| compound | space group | method | ΔHf [eV atom⁻¹] | measured |
|---|---|---|---|---|
| monoclinic Mg3PtO2(BO3)2 | C2/m | r2SCAN | -2.44 | - |
| monoclinic InVF4 (indium vanadium fluoride) | C2/c | r2SCAN+U | -2.76 | - |
| orthorhombic CuGeON | Pmc21 | r2SCAN | -0.63 | - |
| Sr6AlRu2O12 | C2/m | r2SCAN | -2.62 | - |
| monoclinic GdMoO5 (gadolinium molybdenum oxide) | P21/c | r2SCAN | -2.60 | - |
| tetragonal Li4UO5 (lithium uranium oxide) | I4/m | r2SCAN | -2.71 | formation enthalpy -2639.4 kJ/mol (298.15 K, solution calorimetry) |
| cubic lanthanum gallate | - | r2SCAN | -2.93 | - |
| triclinic Ca5V3O12F (calcium fluorovanadate) | P-1 | r2SCAN | -3.21 | - |
| monoclinic FeSbSe | P21/c | r2SCAN | -0.14 | - |
| monoclinic TeSe5 | C2 | r2SCAN+rVV10 | -0.01 | - |
| triclinic AuIrF6 (gold iridium fluoride) | P-1 | r2SCAN+rVV10 | -1.40 | - |
| orthorhombic Sr2ZnS3 (strontium zinc sulfide) | Pnma | r2SCAN | -1.93 | - |
| tetragonal Cs2NaAuF6 (cesium sodium gold fluoride) | I4/mmm | r2SCAN | -2.33 | - |
| cubic Sr6ZrO8 (strontium zirconium oxide) | Fm-3m | r2SCAN | -3.16 | - |
| B1 neodymium monotelluride | - | r2SCAN+rVV10 | -1.69 | formation enthalpy -72 kcal/mol (298 K) |
| rhombohedral CuNiF6 (copper nickel fluoride) | R-3 | r2SCAN+U | -1.74 | - |
| Na3CrF6 | P21/c | r2SCAN+U | -3.08 | - |
| monoclinic KNdGeS4 | P21 | r2SCAN+rVV10 | -1.48 | - |
| trigonal Ca3Ga3NbSi2O14 (CNGS) | P321 | r2SCAN | -2.87 | - |
| AlTa(PO4)2(SO4) | Cc | r2SCAN | -2.47 | - |
| rhombohedral Cr2Ta2O11 (chromium tantalum oxide) | R-3m | r2SCAN+rVV10 | -2.38 | - |
| double perovskite Ca2ScNbO6 | - | r2SCAN | -3.42 | - |
| monoclinic MnAsO4·H2O | C2/c | r2SCAN+U | -1.52 | - |
| orthorhombic Zn2PdO4 (zinc palladium oxide) | Imma | r2SCAN | -1.16 | - |